Computed values

r2SCAN+rVV10 gives C5H7N3O4 (P-1) a me* of 9.90 m0. DFT-HSE06 gives Ba2F9Zn2 (#62) a me* of 2.10 m0. r2SCAN+rVV10 gives CsFSe2Th (#11) a me* of 1.20 m0. r2SCAN+rVV10 predicts that tetraphosphorus pentasulfide (#4) has a me* of 1.20 m0.